Calculated properties

At the optB86b-vdW on r2SCAN geometries level, an In-for-Si substitution (InSi) in titanium disilicide (space group No. 70) (rich limits set by the pure elements or spontaneous vacancies, ignoring other compounds) (remark: not checked against measurements) shows a solution energy of In under Ti-rich conditions, relative to bulk In of 0.96 eV and a solution energy of In under Si-rich conditions, relative to bulk In of 1.79 eV.
According to HSE06, a stack of amorphous HfO2 between TaN(001) electrodes (remark: one small model of the interface) has a sheet density of Bader electrons gained by the electrode of -1.07 per nm².